Computed values

With r2SCAN+rVV10, we obtain for Y₈CAs₃Se₃ (R-3m, No. 166) a real part of the dielectric function at 633 nm of 4.1 and an imaginary relative permittivity (2nk) at 633 nm of 3.3.
With r2SCAN, we obtain for the Ni-In compound NiIn₄ (Im-3m, No. 229) a real part of the dielectric function at 633 nm of -14 and an imaginary relative permittivity (2nk) at 633 nm of 14.
Calculations on the Ca-Ir-Ga compound CaIrGa (Imma, No. 74) with r2SCAN yield a real part of the dielectric function at 633 nm of -4.3 and an imaginary relative permittivity (2nk) at 633 nm of 13.
Calculations on PdRhTe (palladium rhodium telluride) (Pnma, No. 62) with r2SCAN yield a real part of the dielectric function at 633 nm of -2.7 and an imaginary relative permittivity (2nk) at 633 nm of 21.
With r2SCAN, we obtain for the Ba-Pd-Au compound Ba₂PdAu (P4/mmm, No. 123) a real part of the dielectric function at 633 nm of 4.0 and an imaginary relative permittivity (2nk) at 633 nm of 14.
With r2SCAN, we obtain for Y₃Ge₂Se (Immm, No. 71) a real part of the dielectric function at 633 nm of 2.0 and an imaginary relative permittivity (2nk) at 633 nm of 8.5.
With r2SCAN, we obtain for the Zr-Ir-Pt compound Zr₂IrPt (Amm2, No. 38) a real part of the dielectric function at 633 nm of 4.5 and an imaginary relative permittivity (2nk) at 633 nm of 19.
Calculations on La₃InGe₂ (lanthanum indium germanide) (Immm, No. 71) with r2SCAN yield a real part of the dielectric function at 633 nm of 4.0 and an imaginary relative permittivity (2nk) at 633 nm of 17.